First-principles data

Np(IO3)4 in P4_2/n, tetragonal was studied in r2SCAN+rVV10, where its effective mass of holes in the c direction equals 21 m0.
Cs3MnBr5 in I4/mcm, tetragonal was studied in r2SCAN+U+rVV10, where its in-plane (ab) hole effective mass equals 4.3 m0 and its effective mass of holes in the c direction equals 6.3 m0.
Within r2SCAN, La2IrO6 in P2_1/c, monoclinic is found to have a hole mass along the b-axis of 5.1 m0, a m* of holes at 13° from the c-axis of 11 m0 and a hole effective mass at 13° from the a* axis of 18 m0.
Ca3AsP in P2_1/c, monoclinic was studied in r2SCAN+rVV10, where its hole mass along the b-axis equals 0.43 m0, its hole effective mass at 3° from the a* axis equals 2.6 m0 and its m* of holes at 3° from the c-axis equals 3.8 m0.
Within r2SCAN, lanthanum pentaphosphate in P2_1/c, monoclinic is found to have a m* of holes at 10° from the c-axis of 19 m0, a hole mass along the b-axis of 25 m0 and a hole effective mass at 10° from the a* axis of 37 m0.
K2MgHfS4 in P2/m, monoclinic was studied in r2SCAN, where its hole mass along the b-axis equals 0.58 m0, its hole effective mass m_h* at 5° from [100] equals 1.7 m0 and its hole effective mass at 5 degrees from the direction perpendicular to the ab plane equals 6.6 m0.
Within r2SCAN+rVV10, Ag2ICl in I-42d, tetragonal is found to have an in-plane (ab) hole effective mass of 1.7 m0 and an effective mass of holes in the c direction of 1.3 m0.
Within r2SCAN, Li2AgPO4 in I-42m, tetragonal is found to have an in-plane (ab) hole effective mass of 1.2 m0 and an effective mass of holes in the c direction of 12 m0.
K2PuF7 in C2/c, monoclinic was studied in r2SCAN, where its hole effective mass at 3° from the a* axis equals 39 m0.
Within r2SCAN+U, manganese tungstate in P2_1/c, monoclinic is found to have a hole effective mass at 11° from the a* axis of 1.7 m0, a hole mass along the b-axis of 8.0 m0 and a m* of holes at 11° from the c-axis of 9.1 m0.
Within r2SCAN+rVV10, Cs2PrNdS4 in P2/m, monoclinic is found to have a hole effective mass along a of 0.77 m0, a hole mass along the b-axis of 0.77 m0 and an out-of-plane hole effective mass (⊥ ab) of 3.8 m0.
Within r2SCAN+rVV10, AgS2 in C2/m, monoclinic is found to have a hole effective mass at 6 degrees from the direction perpendicular to the ab plane of 0.84 m0, a hole mass along the b-axis of 1.6 m0 and a hole effective mass m_h* at 6° from [100] of 2.1 m0.